First-principles data

1. CC(O)CHCO on Rh(100): optB88-vdW//rev-vdW-DF2 (remark: the same calculation in rev-vdW-DF2 missed its lab check) formation energy E_f with respect to gaseous CH₄, H₂O and H₂ 4.96 eV
2. CHCCCHO adsorbed on Ir(100): rev-vdW-DF2 (remark: this method missed its lab check) formation energy E_f with respect to gaseous CH₄, H₂O and H₂ 4.41 eV
3. Al(MeCp)I adsorbed on Al-terminated D023-ZrAl3(110): optB88-vdW//rev-vdW-DF2 (remark: the same calculation in rev-vdW-DF2 missed its lab check; some starts fell apart, so it may be short-lived) formation energy taking Al(s), CH₄(g), HI(g) and H₂(g) as the reference states 3.36 eV